DFT results

- methylated a-SiO2 slab modeling SiOCH, bearing 2.8 Si-CH3 groups and 1.4 OH groups per nm², reaction CF3C2H4SH → C3H4F3S* + H* (by S-H scission, opening one of the surface's Si-O bonds), in-plane cell area 1.45 nm²: rev-vdW-DF2//r²SCAN+rVV10 (remark: not checked against measurements; one patch of a glass that a learned potential made; the slab may have a lower form) reaction energy with the products still adsorbed, referenced to the separated reactants 0.39 eV
- amorphous Si3N4 with 4.3×10¹⁴ cm⁻² NH2 and 4.3×10¹⁴ cm⁻² NH, reaction N-H* + AlH3(NMe3) → N-AlH2(NMe3)* + H2 (AlH3(NMe3) = trihydrido(trimethylamine)aluminium), 1.16 nm² surface unit cell, gas-phase pressure of 10 Pa: transition-state theory on HSE06-D3(BJ)//r²SCAN+rVV10 (remark: r2SCAN+rVV10 missed its lab check on sticking probabilities; its edge-sharing tetrahedra may be unusually reactive; one patch of a glass that a learned potential made; the slab has a lower form; with estimated vibrations) log10 of the net rate per site in s⁻¹ at 150 °C, for this reaction in the absence of competing ones 0.7, log10 of the net rate per site in s⁻¹ at 250 °C, for this reaction in the absence of competing ones 0.8, log10 of the net rate per site in s⁻¹ at 350 °C, for this reaction in the absence of competing ones 0.8, log10 of the net rate per site in s⁻¹ at 450 °C, for this reaction in the absence of competing ones 0.8
- Ru(EtCp)(dmpd) adsorbed on Ru(0001) precovered with 1.3 dmpd per nm², 1.59 nm² cell, dmpd: 2,4-dimethylpentadienyl: optB88-vdW//rev-vdW-DF2 (remark: the same calculation in rev-vdW-DF2 missed its lab check on clean surfaces) energy of adsorption (negative = exothermic) -1.37 eV
- (0001) GaN capped with Al2O3, O atom (bonded to 3 Al at 1.76 to 1.85 Å; 5.2 Å into the amorphous Al2O3 from the interface at the Ga face (0001) of GaN) in a stack: r²SCAN ΔSCF on HSE06 geometries (remark: atoms' shifts narrowly missed their lab check; one small model of the interface; the glass has partly ordered) EB − ⟨EB⟩ for O 1s (average taken inside the amorphous Al2O3) -0.08 eV
- P substituting for Cu at the coincidence interface of Al-terminated θ-CuAl2(001) with two sheets of graphene, most stable site, one solute atom per 1.08 nm², matched at 3:20 surface cells, rotated by 15°, graphene strained by 3.5% and -0.4%: r²SCAN+rVV10 (remark: an idealized interface, with no sites tried inside the graphene) closest P-Al separation at the solute atom 2.41 angstrom, closest P-C separation at the solute atom 3.08 angstrom, V_Voronoi of the P solute 18.5 Å3
- IGZO [No. 10], Sn-O pair (Sn_In–O_i), defect of net charge +1 at the In position 2.15–2.21 Å from 6 O and the O position 1.94 Å from 1 Ga and 2.21–2.23 Å from 3 In, row-wise Ga/Zn order: DFT (r2SCAN) (remark: such values missed their lab check) initial-state O 1s core-level binding energy shift relative to the pristine crystal for an atom 1.0 Å from the defect center 2.06 eV, initial-state O 1s core-level binding energy shift relative to the pristine crystal for an atom 1.5 Å from the defect center 1.86 eV, initial-state O 1s core-level binding energy shift relative to the pristine crystal for an atom 2.1 Å from the defect center 0.84 eV, initial-state O 1s core-level binding energy shift relative to the pristine crystal for an atom 2.3 Å from the defect center 0.64 eV, initial-state chemical shift of the O 1s binding energy with respect to the defect-free host, averaged over 2 atoms located 2.7 Å from the center of the defect 0.53 eV, initial-state O 1s core-level binding energy shift relative to the pristine crystal for an atom 2.8 Å from the defect center 0.28 eV
- e + NH2OH → H + H2NO+ + 2e (dissociative ionization, gas phase), parent molecule: hydroxylamine: B2GP-PLYP-D3(BJ)//ωB97X-D3(BJ) (remark: this method's mean absolute error is over its lab check's limit) thermodynamic energy threshold E_thr at 0 K 12.28 eV
- surface reaction Al(CH3CH(CH2)CH3)F(ads) → Al(CH3CH(CH2)CH3)(ads) + F(ads) on Al3Ta(110) with Al termination: r²SCAN+rVV10//rev-vdW-DF2 (remark: this method puts whole depositions too far uphill) energy of reaction with all species adsorbed separately 0.74 eV
- Cu2O(100) with 5.6 bridging OH per nm² (a model of copper's native oxide), carrying the product of O-H* + Ru(PhEt)(Et-chd) → O-Ru(PhEt)(Et-chd·H)*, reaction Ru(PhEt)(Et-chd·H)* + H2 → Ru(Et-chd·H)(H2)* + PhEt, in-plane cell area 1.43 nm²: r²SCAN+rVV10 (remark: not checked against measurements) ΔE_rxn (separated reactants → separated products) 0.77 eV
- a free-standing (100) film of 2 cation layers cut from polar orthorhombic (Pca21) ZrO2, polar axis c, with 2 H2O taken up on each face per 26 Å² cell: PBEsol on r²SCAN+rVV10 geometries (remark: the same calculation in r2SCAN+rVV10 missed its lab check; rough, as the bare film leaves this phase) average adsorption energy E_ads per H2O molecule, referenced to the clean slab (negative if favourable) -1.183 eV
- hydroxylated m-HfO2(-111) with terminal and bridging OH coverages of 2.3 and 2.3 nm⁻², C atom (in C10H24MoN3; bonded to 3 H and C; 2.3 Å above the adsorbate-free surface's top heavy atom; one of 3 alike) of the adsorbed product of the step O-H* + Mo(NtBu)2(NMe2)2 → O-Mo(NtBu)2(NMe2)* + HNMe2, surface coverage 0.76 nm⁻²: HSE06 ΔSCF on r²SCAN+rVV10 geometries (remark: its lab check passed, but had no case like this; the product may have lower forms) C 1s XPS peak position on a binding-energy scale zeroed at the adsorbate-free surface's vacuum level and calibrated with one measured line 289.47 eV
- the gas-phase dissociative electron attachment e⁻ + Sn(SiMe3)Cl3 → SnCl3 + SiMe3⁻: B2GP-PLYP-D3(BJ)//ωB97X-D3(BJ) (remark: not checked against measurements) thermodynamic energy threshold E_thr at 0 K 2.42 eV
- PtF6 adsorbed on Si-terminated PtSi(011) (axes b < a < c): RPBE//rev-vdW-DF2 (remark: the same calculation in rev-vdW-DF2 missed its lab check on binding energies; some starts fell apart, so it may be short-lived) free energy of adsorption with harmonic vibrational contributions at 200 °C and 10 Pa -4.26 eV, free energy of adsorption with harmonic vibrational contributions at 300 °C and 10 Pa -4.01 eV, free energy of adsorption with harmonic vibrational contributions at 400 °C and 10 Pa -3.76 eV
- amorphous In2O3 (a-In2O3), O atom (bonded to 4 In; 3.29 Å from the defect) at interstitial H (charge -1; as a hydroxyl; nearest metals In at 2.7 Å, In at 2.8 Å, In at 2.9 Å, In at 3.0 Å and In at 3.1 Å): HSE06 on r²SCAN geometries (remark: such values missed their lab check; a learned potential made the glass; it may ionize in a larger cell; metals trap two of the electrons, and in HSE06 such forms are almost never as stable as charge +1) ¹⁷O C_Q -2.18 MHz
- [Y(H2O)8]³⁺ + NH2OH ⇌ [Y(NH2OH)(H2O)7]³⁺ + H2O in water, ligand, in any protonation state: hydroxylamine: PBE0-D3(BJ)/SMD//B3LYP-D4 with no outer waters (remark: the same calculation in ωB97M-V/SMD missed its lab check; the method's mean absolute error on like measurements is 8.8 log units) decadic logarithm of the complexation constant at 25 °C 1.1
- pentamolybdenum trisilicide(100) surface [No. 140], outer planes as cut: Mo2/Mo2/Si2/Mo2 at depths of 0.0/0.5/1.0/1.9 Å, axes: 9.7 × 9.7 × 4.9 Å: r²SCAN+rVV10//rev-vdW-DF2 (remark: not checked against measurements) vacuum work function 4.18 eV
- Ce-doped tetragonal Hf0.5Zr0.5O2 (P42/nmc) with 12.5% of the cation sites substituted, cell and ions relaxed to zero stress, single Hf14Zr14Ce4O64 SQS cell: DFT-LDA (remark: the same calculation in r2SCAN+rVV10 missed its lab check) energy relative to the polar o-phase (Pca2_1) 5.3 meV per formula unit
- gas-phase reaction Al(CH2CHCH2)Cl2 → Al(CH2CHCH2)Cl + Cl: PBE0-D3(BJ) (remark: not checked against measurements) ΔrH(298 K) 463.9 kJ/mol, ΔrS(298 K, 1 bar) 121 J/(mol K)
- gas-phase reaction Ru(C6H6)(C4H6) → Ru(C4H6) + C6H6, C4H6: butadiene: PBE0-D3(BJ) (remark: not checked against measurements) bond dissociation enthalpy, ΔH_298 295.8 kJ/mol, entropy change of the reaction at 298 K and 1 bar 175 J/(mol K)
- In2O3:Zr (Ia-3, 6.25% of In sites, [Zr] = 1.9×10²¹ cm⁻³), periodically repeated neutral dopants, site with 6 O neighbors and point symmetry 2, r2SCAN lattice constants of the pristine host, no SOC: TASK on r²SCAN geometries (remark: the same calculation in HSE06 missed its lab check; another form is close in energy, and other methods may prefer it) calculated change in the gap between the host-like VBM and CBM on doping 0.164 eV
- SiO2 on (001)-oriented Si0.75Ge0.25 strained to match the silicon lattice, Si atom (bonded to 2 O at 1.64 to 1.65 Å and 2 Si at 2.33 to 2.35 Å; 3.9 Å from the defect's centre; 0.8 Å into the Si0.75Ge0.25 from the interface) at interstitial H (charge +1; 1.4 Å into the amorphous SiO2 from the interface) in a stack: hybrid DFT (HSE06) (remark: one small model of the interface; the alloy is an ordered stand-in) IAO partial charge on Si in the ground state 1.06 e
- a-In–Ga–Zn–O with cation ratio In:Ga:Zn = 1:3:6, O atom (bonded to 2 Ga and 1 Zn at 1.82 to 2.02 Å), pristine structure from quench run 1: HSE06 on r²SCAN geometries (remark: such values missed their lab check; a learned potential made the glass) ¹⁷O C_Q 5.06 MHz
- gaseous AlCl(NH3), name: amminechloroaluminium: CCSD(T)//ωB97X-D3(BJ) (remark: not checked against measurements) vertical IP 7.75 eV, IE_ad 7.27 eV
- gas-phase dissociation SiF3(SMe)⁻ (in loosely held pieces) → SiF2(SMe) + F⁻: ωB97M-V//ωB97X-D3(BJ) (remark: not checked against measurements) D(0 K) 4.22 eV